Computed values

According to TASK on r²SCAN geometries, the Ia-3 phase of In2O3 with lutetium incorporated at 1.56% of its indium sites (4.8×10²⁰ dopants per cm³) (periodic array of neutral dopants, site beside 6 O, at the undoped r2SCAN lattice, site symmetry 2, no spin-orbit coupling) (remark: not checked against measurements; another form is close in energy, and other methods may prefer it) has a dopant scattering potential for electrons (rms matrix element times cell volume, between states 0.54 Å⁻¹ apart and 0.99 eV from the band edge) of 61 eV Å³.
According to r²SCAN molecular dynamics, the recoil ejection of SiBr from the surface of initially bare Si(100), with buckled dimers (p(2×2)), then modified (added Br: 5.1 per nm²) (kick along the outward normal to the group SiBr as a whole, which has 3 Si-Si bonds to the surface and whose Si lies 2.10 Å below the highest atom, 1.18 nm² cell at 0 K, one trajectory after a recoil of 17.2 eV) has a force pulling the SiBr back (at 9.43 fs) of 3.37 eV/Å, a force pulling the SiBr back (at 19.32 fs) of 4.55 eV/Å, a force pulling the SiBr back (at 29.53 fs) of 3.79 eV/Å, a force pulling the SiBr back (at 40.14 fs) of 1.93 eV/Å, a force pulling the SiBr back (at 53.14 fs) of 1.58 eV/Å and a force pulling the SiBr back (at 64.96 fs) of 1.29 eV/Å.
According to HSE06 (relaxed in HSE06), (N2)_i in a-InGaZnO4 (3 K/ps quench) (remark: a learned potential made the glass; not checked against measurements; a lower hop is often missed; one hop doesn't show how mobile it is) has a standard deviation over sites beside voids of the lowest single-hop barrier (charge 0, N2 moves to another place) of 0.68 eV.
At the transition-state theory on PBEsol level, Mo on Rh(111)-supported pseudomorphic bilayer Co (one adatom) (remark: not checked against measurements; a lower route may have been missed; it's partly embedded in the top layer; functionals disagree on its spin; the added element's arrangement is assumed) shows a rate per path of hopping in the easiest direction (25 °C) of 19 s⁻¹, a rate per path of hopping in the easiest direction (100 °C) of 3500 s⁻¹, a rate per path of hopping in the easiest direction (250 °C) of 1.4e+06 s⁻¹ and a rate per path of hopping in the easiest direction (400 °C) of 3.8e+07 s⁻¹.
According to r2SCAN, an O atom (bonded to 1 In and 2 Ga; 3.05 Å from the defect) at interstitial H (charge -1; as a hydroxyl; nearest metals Zn at 2.4 Å, Ga at 2.4 Å, In at 2.7 Å, Zn at 2.8 Å and Zn at 2.8 Å) in In-Ga-Zn oxide (amorphous, 1:3:2 metal atomic ratio) (remark: such values missed their lab check; a learned potential made the glass; metals trap two of the electrons, and in HSE06 such forms are almost never as stable as charge +1) has a quadrupole coupling C_Q of ¹⁷O of 4.52 MHz and a field-gradient asymmetry η of 0.61.
At the r²SCAN + T-matrix and Boltzmann transport level, substitutional Mn on the Si site in 3C-silicon carbide (neutral, 3 unpaired electrons, 1e20 defects/cm³) (remark: this method missed its lab check; leaves out scattering by the defect's spin or reorientation; rough, as its electronic state depends on the k-points; rough, as an atom is too loosely held to be harmonic; sensitive to a small gap between the defect's levels) shows a mean phonon-defect scattering rate from the mass change alone (2 THz) of 0.065 ns⁻¹, a mean phonon-defect scattering rate from the mass change alone (3 THz) of 0.39 ns⁻¹, a mean phonon-defect scattering rate from the mass change alone (4 THz) of 1.6 ns⁻¹, a mean phonon-defect scattering rate from the mass change alone (6 THz) of 19 ns⁻¹, a mean phonon-defect scattering rate from the mass change alone (8 THz) of 95 ns⁻¹ and a mean phonon-defect scattering rate from the mass change alone (12 THz) of 40 ns⁻¹.
At the LAK on r²SCAN geometries level, an O atom (bonded to 2 In and 2 Zn at 2.00 to 2.13 Å) in amorphous InZnO_x (In/Zn = 1/1) (defect-free, quenched sample 6) (remark: such values missed their lab check; a learned potential made the glass) shows a quadrupole coupling C_Q of ¹⁷O of 3.15 MHz.
At the transition-state theory with Eckart tunneling on PBE0-D3(BJ)//ωB97X-D3(BJ) level, the gas-phase reaction MoCl4 + PH3 → Mo(PH2)Cl3 + HCl (remark: the same calculation in ωB97M-V missed its lab check on rates) shows a log10 of the rate constant in cm³ molecule⁻¹ s⁻¹ (100 °C, high-pressure limit) of -23.1, a log10 of the rate constant in cm³ molecule⁻¹ s⁻¹ (200 °C, high-pressure limit) of -21.0, a log10 of the rate constant in cm³ molecule⁻¹ s⁻¹ (300 °C, high-pressure limit) of -19.5 and a log10 of the rate constant in cm³ molecule⁻¹ s⁻¹ (400 °C, high-pressure limit) of -18.5.
At the RPBE//rev-vdW-DF2 level, the reaction SiF2N(CH3)2* → SiFN(CH3)2* + F* on Si/Ti-terminated C54-TiSi2(131) (axes a < b < c) (remark: not checked against measurements) shows a reaction energy (each species adsorbed separately) of -0.53 eV.
According to rev-vdW-DF2 on r²SCAN+rVV10 geometries, the reaction B-N + HBr → B-Br + H-N of one molecule with one B-N bond in amorphous SiBCN with 8% H (modelled as Si28B24N54C8H10) (at one 1.47 Å bond picked for a low product, with the attacked B bonded to 3 N, and the leaving N to 3 B at angles of 96° and 118° to the bond) (remark: barely checked against measurements; the glass is a bond-switching model; this glass's gap and easiest reactions may be those of defects; probably about 0.2 eV too low, to judge by coupled cluster on molecules; the attacked bond doesn't fully break) has a transition-state energy (relative to the free gas and the empty glass) of 1.24 eV and an activation barrier (from the molecule's lowest state beside the bond) of 1.59 eV.
According to r2SCAN, an O atom (bonded to 3 In and 1 Zn; 3.93 Å from the defect) at an O vacancy (charge 0; the missing O was bonded to 4 Zn; nearest metals Zn at 1.6 Å, Zn at 1.7 Å, Zn at 1.8 Å, Zn at 2.4 Å and Zn at 3.4 Å) in amorphous InZnO_x (In/Zn = 1/2) (remark: not checked against measurements; a learned potential made the glass; with the core hole its sign may differ) has an initial-state O 1s binding-energy shift (relative to its element's mean in the defect-free film) of -0.07 eV and an initial-state O 1s binding-energy shift (relative to the same atom without the defect) of 0.01 eV.
According to ωB97M-V/SMD//B3LYP-D4, the second transition state in the aqueous oxidation of the Si-Si bond of SiH(OSiH3)(SiH3)-SiH3 (a cluster model of silicon's native oxide) by H2SO5 (3 further explicit waters, etchant at 1 mol/L, its parts already together, multistep oxidation; at this point: Si-O forms, Si-Si breaks, O-O breaks and H transfer) has a Si-Si Wiberg bond order (bond to the leaving group) of 0.79, an intrinsic atomic orbital charge on the central Si of 0.78 e and an intrinsic atomic orbital charge on the leaving Si of 0.39 e.